(010) BeSe2Zn surface [Pmn2_1, #31], 7.6 Å film by LDA → electron affinity 3.4 eV
(110) C2Mg surface [P4_2/mnm, #136], 8.3 Å film by HSE06 → electron affinity 3.2 eV
(100) AgAuBr4Cl2Cs2 surface [I4/mmm, #139], 15.1 Å film by mBEEF → electron affinity 5.2 eV
(010) AlIn2NP2 surface [Imm2, #44], 5.9 Å film by HISS → electron affinity 4.2 eV